Calculated properties

MS2 run on (0 0 1) AlBMo MAB phase surface, film thickness 7.7 Å finished: work function = 4.42 eV
DFT (PBEsol) run on Hf2MoSe4Te4Zr, 2D sheet finished: density of states within about 0.4 eV of the Fermi level = 0.467 states/eV per atom, spin polarisation near the Fermi level = 9.59 %, energy of mixing from HfZrSe2Te2 and HfMoSe2Te2 as such sheets = 14.16 meV/atom
DFT (PBE) run on (1 1 0) zincblende BP surface, film thickness 11.3 Å finished: mean distance to the nearest neighbour = 1.938 Å, distance between the film's outermost nuclei = 9.917 Å, shortest distance between two atoms = 1.896 Å
r2SCAN meta-GGA run on Zr2SiGe in P21/m, (010) surface, 5.8 Å film finished: calculated band gap = 0.00 eV
DFT (PBE) run on ZrTi3Si8 in C222 finished: density of states within about 0.4 eV of the Fermi level = 0.356 states/eV per atom
r2SCAN meta-GGA run on NaO4Re in #15, neutral Na vacancy, cell size N_atoms = 24 finished: net spin moment of the cell = 0.999 μB, largest spin moment on one atom = 0.098 μB
r2SCAN meta-GGA run on Nb3CN2 in Amm2, (010) surface, 9.1 Å film finished: work function = 4.25 eV
DFT (PBEsol) run on (1 0 0) CeCu2Ge2 surface in #139, film thickness 6.2 Å finished: mean distance to the nearest neighbour = 2.532 Å, distance between the film's outermost nuclei = 4.393 Å, shortest distance between two atoms = 2.374 Å
DFT (PBE) run on CdPbSeTe in #160, substitutional Sb impurity at the Te site, 1 of 7 replaced finished: lattice constant a = 4.368 Å, lattice constant c = 21.15 Å, mean distance from the doped site to its 6 nearest neighbours = 3.104 Å, change in volume per atom = -0.422 %
DFT (PBE) run on ordered Hf0.5Zr0.5Si in #11 finished: formation energy = -0.88 eV per atom
DFT (PBE) run on MnCdPI in P3m1, (11-20) surface, 7.8 Å film (remark: doubtful: the cells may differ in a second way, such as a distortion that only some of them made, so their differences needn't come from the stated change) finished: work function = 4.71 eV
DFT (PBEsol) run on (1 0 0) CGe3Si2 surface in #44, film thickness 5.4 Å finished: work function = 4.90 eV